First-principles data

Crystal & Symmetry & Theory & Result \\
\hline
Ca2VWO6 & P2_1/c, no. 14 & r²SCAN+U & energy above hull 2 meV/atom; density 5.85 g/cm³ \\
InGeMoO6 & P4_2nm, no. 102 & r²SCAN+U and HSE06 & largest shear thickness coupling k2 1.5 %; largest clamped film e31f 0.99 C/m²; largest harvesting figure 3.5 GPa \\